{"formula": "orthorhombic HfGeSi(010)", "sg": "Cmcm", "case": "sites: 1", "xc": "RPA, on RPBE's structures", "ΔE_H* (RPA) [eV]": 0.04}